First-principles data

K2NaLiSSe (space group Pmm2) by r2SCAN -> maximum distance from K to its first-shell neighbors 3.486 Å
K3AlP2 (space group Ibam), +2.4% (001) biaxial strain by r2SCAN -> maximum distance from K to its first-shell neighbors 3.921 Å, out-of-plane strain normal to (001) -1.039 %